DFT results

- LaNiSi2, (11-20) film, about 8 Å thick (on the ordered crystal's own axes), with Y for the outermost La: PBEsol mean distance to the closest neighbouring atom 2.468 angstrom, separation of the outermost nuclei along the surface normal 5.933 angstrom, d<sub>NN</sub> between a substituted site and the rest of the film 2.891 angstrom
- Al<sub>3</sub>As<sub>2</sub>Sb (#1), V<sub>Al</sub><sup>0</sup> (site 5 of 6), 24-atom host supercell, chemical potentials taken from the elemental phases: PBEsol (remark: doubtful) ΔE<sub>f</sub> 3.59 eV
- B2 IrAl (Pm-3m), V substituting for Ir, 1 in 16: r²SCAN+rVV10 substitutional energy 0.91 eV
- (11-20) ordered AlP<sub>0.5</sub>As<sub>0.25</sub>Sb<sub>0.25</sub> surface (#156), 8.0 Å slab: r2SCAN ionization potential 5.40 eV
- UPtAl (P-62m), neutral Pt vacancy (next to 6 Al and 3 U), 27-atom cell, from the pure elements: PBEsol ΔE<sub>f</sub> 3.85 eV
- (101) ordered SrMg<sub>0.8</sub>Zn<sub>0.2</sub> surface (#123), 15.9 Å slab: PBEsol electronic density of states near the Fermi level (within about 0.2 eV) 0.986 states/eV per atom
- lithium strontium ruthenium oxide (LiSr<sub>2</sub>RuO<sub>6</sub>) (#87): PBEsol (remark: doubtful) formation energy per atom -1.98 eV per atom
- scandium telluride (Sc<sub>6</sub>Te<sub>5</sub>) (#12): r²SCAN+SOC electronic density of states near the Fermi level (within about 0.4 eV) 0.900 states/eV per atom
- Ta4W3Mo4 (C2/m): PET-OMAD-S (machine-learned potential) formation energy per atom -0.08 eV per atom
- Ru-Co-Ni compound RuCo<sub>4</sub>Ni<sub>2</sub> (#107), V<sub>Co</sub><sup>0</sup> (next to 4 Co, 4 Ni and 4 Ru), 35-site supercell: r2SCAN electronic density of states near the Fermi level (within about 0.4 eV) 1.015 states/eV per atom, spin polarization ratio near the Fermi energy -48.60 %, M<sub>tot</sub> per cell 45.2 μ_B, largest local magnetic moment (spin contribution) 1.992 μ_B
- Ca-Mg-Ga compound CaMg<sub>5</sub>Ga<sub>2</sub> (#71), Cd<sub>Ga</sub>, 1-in-6 replacement: LDA electronic density of states near the Fermi level (within about 0.4 eV) 0.345 states/eV per atom
- Ba-Zn-Sn compound Ba<sub>2</sub>ZnSn (#11), (010) facet, 9.6 Å slab: HISS theoretical lowest direct band-gap energy E<sub>dir</sub> 0.379 eV
- PtBr<sub>2</sub>I<sub>2</sub> (#12), S<sub>Br</sub>, 1-in-10 replacement: r²SCAN+D3(BJ) unit-cell edge length a 8.286 angstrom, cell parameter along the b axis 9.088 angstrom, unit-cell edge length c 3.962 angstrom, average distance from the dopant atom to the nearest neighboring atom 2.305 angstrom, per-atom volume change ΔV/V<sub>0</sub> -0.764 %
- Fe-Al compound Fe<sub>3</sub>Al<sub>4</sub> (#139), (100) facet, 4.5 Å slab: MEAM (force field) γ<sub>surf</sub> 1.70 J m⁻²
- CdCl2-type cobalt chloride, freestanding sheet, 1-layer-thick film: PBEsol total magnetic moment per atom 1.00 μB/atom
- Ca-Cu-In compound CaCuIn (#189), (10-10) facet, 19.1 Å slab: LDA (remark: doubtful) electronic density of states near the Fermi level (within about 0.2 eV) 0.549 states/eV per atom
- yttrium aluminum telluride (Y<sub>6</sub>AlTe<sub>2</sub>) (#189), (10-10) facet, 7.1 Å slab: PET-OMat-S (machine-learned potential) γ<sub>surf</sub> 0.58 J m⁻²
- 4Hb-TaSe2 (P63/mmc), Ru substituting for Ta (site 2 of 2), 1 in 12: r2SCAN (remark: doubtful: it includes the strain energy of another functional's geometry) substitutional energy 0.81 eV
- Eu<sub>2</sub>CN<sub>2</sub>Cl<sub>2</sub> (#12): PBEsol largest local magnetic moment (spin contribution) 6.772 μ_B
- V2MoMn (Fm-3m): PBEsol electronic density of states near the Fermi level (within about 0.2 eV) 0.598 states/eV per atom, mean Fermi velocity ⟨v<sub>F</sub>⟩ 4.991 10⁵ m/s, isotropic shear modulus μ (Hill approximation) 109.4 GPa, polycrystalline Young's modulus (Hill) 286.2 GPa, stiffness matrix element C11 461.6 GPa, stiffness matrix element C12 142.5 GPa
- sodium thallium iodide (Na<sub>4</sub>TlI<sub>5</sub>) (#71), (001) facet, 11.5 Å slab: WC EA 1.88 eV
- (101) VRb<sub>2</sub>F<sub>2</sub>Br<sub>4</sub> surface (#139), 11.6 Å slab: r2SCAN total magnetic moment per atom 0.11 μB/atom
- Fe<sub>2</sub>P<sub>2</sub>O<sub>7</sub> (ferrous pyrophosphate) (#12): optPBE-vdW largest local magnetic moment (spin contribution) 3.612 μ_B
- MgZn3Te4 (Amm2), Au substituting for Zn (site 2 of 2), 1 in 12: rMS-RPBEl (remark: doubtful: it includes the strain energy of another functional's geometry) substitutional energy 1.26 eV